Simulation summary

Calculations on a (010)-oriented surface of Cd4ZnS4Se (Imm2, orthorhombic) (4.1 Å thick) with vdW-DF-C09 yield a calculated electronic band gap of 2.3 eV.

With PBEsol, we obtain for the (010) surface of Hf3P (Cmcm) (15.4 Å film) a calculated electronic band gap of 0.0 eV.

Calculations on a (001)-oriented surface of Hf2TaGe6 (C222, orthorhombic) (20.7 Å thick) with HSE03 yield a calculated electronic band gap of 0.0 eV.

With HISS, we obtain for Pt5Sn (C2/m, monoclinic) a calculated electronic band gap of 0.0 eV.

With HISS+SOC, we obtain for a (100)-oriented surface of CsKPdH4 (I-4m2, tetragonal) (6.1 Å thick) a calculated electronic band gap of 4.5 eV.

Calculations on a (010)-oriented surface of KCN (Cc, monoclinic) (6.5 Å thick) with r2SCAN yield a calculated electronic band gap of 5.5 eV.

Calculations on a (10-10)-oriented surface of Co5Ni (P-62m, hexagonal) (14.8 Å thick) with r²SCAN+rVV10 yield a calculated electronic band gap of 0.0 eV.

With HSE06, we obtain for the (10-10) surface of Ti6CuGa2 (P-62m) (12.6 Å film) a calculated electronic band gap of 0.0 eV.